Y3LuHf8Zr4 (P-6m2) by MACE-MPA-0 (machine-learned potential) → bulk modulus B0 80 GPa
Al2Ga2PdGe (R3m) by PET-OMat-S (machine-learned potential) → bulk modulus B0 71 GPa
ordered SnTe0.25Se0.75 (Pm-3m) by GGA-PBE → bulk modulus B0 48 GPa
InAl5As5P (Cm) by GFN1-xTB (tight binding) → bulk modulus B0 65 GPa